Calculated properties

At the HSE06 on r2SCAN geometries level, an O atom (bonded to 1 In and 2 Ga; to 2 In and 1 Ga without the defect; 2.90 Å from the defect) at an O vacancy holding one H (charge +1; as H on metal; the missing O was bonded to 1 Ga and 2 Zn; nearest metals Ga at 1.5 Å, Zn at 2.0 Å, Zn at 2.6 Å, Ga at 2.9 Å and Ga at 2.9 Å) in melt-quenched amorphous InGaZnO4 (quench rate 3 K/ps) (remark: such values missed their lab check; a learned potential made the glass; includes a lasting rearrangement of the glass; the sign means little, as η is near 1) shows a ¹⁷O quadrupolar coupling constant C_Q of -4.11 MHz.